Simulation summary

r²SCAN+SOC run on rhombohedral SrLa₂SnO₆ (R3̄, No. 148), -4.5% uniaxial strain along [11-20] finished: volume per atom = 15.4 Å³/atom
DFT (r2SCAN) run on rhombohedral ordered Mg₀.₂₅Hg₀.₂₅Zn₀.₅S (R3m, No. 160) (remark: doubtful: two programs disagree under PBEsol) finished: c-axis κ_lat at 300 K = 0.577 W/m·K
hybrid DFT (HSE06) run on hcp gold, -1% uniaxial strain along [11-20] (remark: doubtful: the k-mesh, or the interpolation on it, may be too coarse) finished: lowest ω_opt(Γ) (< 0 if imaginary) = 44.86 cm^-1
HISS run on tetragonal MgAlGaSnAs₄ (I4̄, No. 82), at 1 GPa finished: volume per atom = 24.4 Å³/atom
hybrid DFT (HSE06) run on tetragonal MgGdPtGe₂ (I4̄m2, No. 119) finished: ΔEf = -0.85 eV per atom
HSEsol run on orthorhombic Ta₃Ag (Cmmm, No. 65) finished: electronic density of states near the Fermi level (within about 0.2 eV) = 0.614 states/eV per atom, mean carrier speed at the Fermi energy = 4.734 10⁵ m/s
PET-OMat-S (machine-learned potential) run on rhombohedral ordered SnS₀.₄Se₀.₄Te₀.₂ (R3m, No. 160), +2.4% biaxial strain in the (10-10) plane finished: strain energy = 4.480 meV/atom, mean in-plane stress (negative in compression) = 1.021 GPa
DFT (LDA) run on tetragonal MgPb₂Zn₂Se₅ (I4̄m2, No. 119) (remark: doubtful: the gap is so narrow that the bands may be crossed or inverted) finished: calculated direct band gap = 0.898 eV